First-principles data

| Crystal | System | Method | Remark | log10 of the equilibrium fractional coverage of the molecular (non-dissociated) precursor state at 250 °C, ignoring its reactions |
|---|---|---|---|---|
| amorphous HfO2 with 6.7 OH per nm², carrying the product of O-H* + MoCp2H2 → O-MoH(C5H5)2* + H2 | H2 adsorbed, 1.19 nm² cell, gas at 10 Pa | transition-state theory on optB88-vdW//r2SCAN+rVV10 | not checked against measurements; one patch of a glass that a learned potential made; the reference surface relaxed to a lower form | -7.6 |